DFT results

formula; system; functional; remark; result
bare Ru(0001); "reaction HfCl4 → HfCl4* (between the inhibitors) at a full inhibitor layer of butyltrihydroxysilane (bound by Si(nBu)(OH)3 → SiC4H11O3* + ½ H2; 5.1 per nm²), less one molecule per cell,, 1.57 nm² cell"; r2SCAN+rVV10; "not checked against measurements; the reference layer relaxed to a lower form; the top may be a constrained point on the way into the layer"; "ΔE‡ relative to the separated reactants 0.11 eV; surface reaction barrier starting from the adsorbed state 0.58 eV"
w-CoO(0001) with a bridging OH density of 5.7 × 10¹⁴ cm⁻² (Co native oxide model); "reaction O-[C6H11]* + MoO2Cl2 → O-MoOCl2(O[C6H11])* at a full inhibitor layer of 3-hexyne (bound by hexyne + H* → C6H11*; 2.8 per nm²), 1.40 nm² cell, gas at 10 Pa"; transition-state theory on rev-vdW-DF2//r2SCAN+rVV10; "not checked against measurements; an unconfirmed saddle; its electronic state is in doubt; this method nearly closes the oxide's gap; with estimated vibrations"; log10 of the rate constant from the adsorbed state in s⁻¹ at 400 °C 3.1
a-Al2O3 with a surface OH coverage of 7.2 per nm²; "MoO2Cl2 adsorbed on a full inhibitor layer of octylphosphonic acid (bound by OctPO3H2 → OctPO3H2*; 4.5 per nm²), 1.11 nm² cell"; r2SCAN+rVV10; "one patch of a glass that a learned potential made; the reference layer relaxed to a lower form; the slab has a lower form"; "closest Mo···H contact, Mo of the molecule to H of an inhibitor 2.96 Å; Δz of the precursor's Mo from the undisturbed layer's top heavy atom, positive above it -0.2 Å; Bader net charge of the adsorbate -0.02 e"
bare cubic TaN(100), distorted; "reaction Hf(NMe2)4 → C8H23HfN4* + H* (by C-H scission, on the surface's metal atoms; Hf(NMe2)4 = tetrakis(dimethylamido)hafnium) at a full inhibitor layer of (dimethylamino)trimethylsilane (bound by SiMe3(NMe2) → SiC5H14N* + ½ H2; 1.9 per nm²), less one molecule per cell,, 1.54 nm² cell, gas at 10 Pa"; transition-state theory on rev-vdW-DF2//r2SCAN+rVV10; "not checked against measurements; assumes that the H is carried off; its electronic state is in doubt; no path to this product was searched; the ideal slab's distortion is peculiar to this cell; with estimated vibrations"; "log10(r_net / s⁻¹) per site at 150 °C, competing reactions neglected -10.2; log10(r_net / s⁻¹) per site at 250 °C, competing reactions neglected -9.9; log10(r_net / s⁻¹) per site at 350 °C, competing reactions neglected -9.7"
amorphous MoO3 with 4.1 OH per nm² (a model of molybdenum's native oxide); "reaction O-H* + MoO2Cl2 → O-MoO2Cl* + HCl at a full inhibitor layer of ethanol (bound by EtOH + OH* → C2H5O* + H2O; 3.4 per nm²), 1.46 nm² cell, gas at 10 Pa"; transition-state theory on rev-vdW-DF2//r2SCAN+rVV10; "not checked against measurements; from a constrained structure, not a true saddle; one patch of a glass that a learned potential made; the separated products may be too high; with estimated vibrations"; "log10(r_net / s⁻¹) per site at 250 °C, competing reactions neglected -3.3; log10(r_net / s⁻¹) per site at 400 °C, competing reactions neglected -2.8; log10(r_net / s⁻¹) per site at 550 °C, competing reactions neglected -2.4"
bare (110) face of tungsten; "reaction [C6H6N]* + HfCp2Me2 → Me* + [C6H6N]Hf(C5H5)2Me* (HfCp2Me2 = bis(cyclopentadienyl)dimethylhafnium) at a full inhibitor layer of aniline (bound by aniline → C6H6N* + ½ H2; 2.7 per nm²), 1.48 nm² cell, gas at 10 Pa"; transition-state theory on r2SCAN+rVV10; "not checked against measurements; from a constrained structure, not a true saddle; with estimated vibrations"; log10 of the reverse rate constant in s⁻¹ at 250 °C 9.8
amorphous HfO2 with 6.7 F per nm²; reaction F* + Hf(MeCp)2Me(OMe) → OMe* + Hf(MeCp)2MeF (Hf(MeCp)2Me(OMe) = methoxo(methyl)bis(methylcyclopentadienyl)hafnium), 1.19 nm² cell, gas at 10 Pa; transition-state theory on optB88-vdW//r2SCAN+rVV10; "not checked against measurements; one patch of a glass that a learned potential made; the slab has a lower form"; "E_A (Arrhenius) for volatile product desorption at 250 °C 1.15 eV; decadic logarithm of the rate constant for release of the gaseous product from the surface in s⁻¹ at 250 °C 8.2"
clean (010) surface of orthorhombic NiSi (Pnma, b < a and b < c); reaction Ru(dmbd)(CO)3 → Ru(dmbd)(CO)2* + CO* (Ru(dmbd)(CO)3 = tricarbonyl(2,3-dimethylbutadiene)ruthenium), 1.13 nm² cell; r2SCAN+rVV10; the slab has a lower form; "Ru–C separation at the saddle point for the bond that breaks 2.76 Å; lower limit on the imaginary-mode wavenumber at the TS 118 cm^-1; ZPE contribution to the energy of the transition state measured from the separated reactants -0.03 eV"
amorphous WO3 with 4.1 OH/nm² (model of the native oxide on W); "reaction O-[C5H13O2Si]* + MoO2Cl2 → O-MoO2Cl* + [C5H13O2Si]Cl at a full inhibitor layer of trimethoxy(propyl)silane (bound by Si(nPr)(OMe)3 + H* → SiC5H13O2* + CH4O; 2.0 per nm²), 1.46 nm² cell, gas at 10 Pa"; transition-state theory on HSE06-D3(BJ)//r2SCAN+rVV10; "not checked against measurements; an unconfirmed saddle; one patch of a glass that a learned potential made; the separated products may be too high; with estimated vibrations"; "log10(r_net / s⁻¹) per site at 250 °C, competing reactions neglected -11.3; log10(r_net / s⁻¹) per site at 400 °C, competing reactions neglected -8.9; log10(r_net / s⁻¹) per site at 550 °C, competing reactions neglected -7.4"
bare (110) face of molybdenum; full inhibitor layer of benzenethiol (bound by PhSH → C6H5S* + ½ H2), 1.54 nm² cell, 2.0 molecules per nm²; optB88-vdW//r2SCAN+rVV10; r2SCAN+rVV10 missed its lab check on layers' densities and losses; average energy change of the reaction per molecule -4.24 eV
clean TiN(100); "Mo(CO)6 adsorbed on a full inhibitor layer of benzotriazole (bound by benzotriazole → C6H4N3* + ½ H2; 5.0 per nm²), 1.78 nm² cell"; rev-vdW-DF2//r2SCAN+rVV10; not checked against measurements; molecular adsorption energy (negative if bound) -0.32 eV
2×1 reconstruction of the Si0.5Ge0.5 (100) surface terminated with one hydrogen per dimerized atom; reaction Ge-H* + Si3H8 → Ge-SiH2(SiH3)* + SiH4, 1.22 nm² cell, gas at 10 Pa; transition-state theory on HSE06-D3(BJ)//r2SCAN+rVV10; "r2SCAN+rVV10 missed its lab check on sticking probabilities; one random arrangement of the alloy; with estimated vibrations"; "log10(r_net / s⁻¹) per site at 150 °C, competing reactions neglected -16.6; log10(r_net / s⁻¹) per site at 250 °C, competing reactions neglected -13.5; log10(r_net / s⁻¹) per site at 350 °C, competing reactions neglected -11.4; log10(r_net / s⁻¹) per site at 450 °C, competing reactions neglected -9.8"